Simulation summary

antipolar orthorhombic (Pbca) HfO2 with Nd on 6.25% of the cation sites and compensating vacancies on 1.56% of the O sites, clamped to the polar phase's (111) plane at -2% biaxial strain, in its own lowest orientation, one quasi-random Hf30Nd2O63 cell by r2SCAN+rVV10 -> mean Bader charge of Nd 2.19 e, mean Bader charge of Hf 2.72 e, mean Bader charge of O -1.36 e